gaseous Fe(CO)3(py), name: tricarbonyl(pyridine)iron; ωB97X-D3(BJ); net atomic charge of iron in the Hirshfeld scheme -0.01 e; sum of the C and O Hirshfeld charges in each carbonyl ligand -0.09 e; Hirshfeld group charge of pyridine 0.28 e; unpaired spin population on iron from Hirshfeld analysis 1.96; Hirshfeld α − β electron population per carbonyl ligand -0.01; Hirshfeld group spin population of the pyridine fragment 0.09